First-principles data

AgCu2 (I4/mmm) / r²SCAN / calculated band gap 0.00 eV
La2ScIr4Ga3 (C222), Y substituting for La, 1 in 6 / PBEsol / substitution energy 0.01 eV
SiGe (C2) / PBEsol / calculated widest gap near the Fermi level 0.378 eV / calculated gap between filled and empty levels 0.378 eV [experimental value: Si0.5Ge0.5 (alloy, amorphous): optical gap = 1.45 eV (film, hydrogenated a-Si,Ge:H, about 50 at.% Ge, glow discharge, Tauc plot)]
1T-titanium(IV) sulfide, Mo$_{Ti}$ center, 1 in 9 / rVV10 (remark: doubtful: the moment doesn't fit the electron count, so bands are partly filled on this k-mesh) / density of states within about 0.4 eV of the Fermi level 0.362 states/eV per atom / spin polarisation near the Fermi level 12.65 % / net spin moment of the cell 1.369 μB / largest spin moment on one atom 0.745 μB
intermetallic MnAu$_5$In (P4/mmm), neutral Va$_{Mn}$ center, 28-atom cell, from the pure elements / HSE06 (remark: doubtful: it includes the strain energy of another functional's geometry) / formation energy 1.19 eV
Co8Al3Si5 (P1) / N12 (remark: doubtful: it includes the strain energy of another functional's geometry) / energy of mixing from CoSi and CoAl in the P213 structure -37.53 meV/atom
zirconium titanium nickel silicide ZrTi$_2$NiSi$_4$ (Pm), vanadium substitutional on Zr, 1 in 4 / HSE06 (remark: doubtful: it includes the strain energy of another functional's geometry) / substitution energy 1.26 eV
intermetallic SrLa$_2$Ag (110) surface (P4mm), 8.0 Å film / HSE06 (remark: doubtful: it includes the strain energy of another functional's geometry) / surface energy 0.57 J/m2
intermetallic CaMgYZn, (110) surface slab, about 10 Å thick, with Sc for the outermost Ca / HSE06 (remark: doubtful: this k-mesh is coarse for a metal) / work function 3.31 eV
intermetallic Ti$_2$CuAl$_3$ (P3m1), Au$_{Cu}$ center, 1 in 4 / PBEsol / substitution energy -0.80 eV
intermetallic SrAuAg$_2$ (11$\bar{2}$0) surface (R3m), 9.3 Å film / LDA / work function 4.06 eV
Ga$_2$In$_5$P$_5$As$_2$ (Imm2), Te$_{As}$ center (next to 4 In), 1 in 4 / r2SCAN-L (remark: doubtful: it includes the strain energy of another functional's geometry) / substitution energy 0.93 eV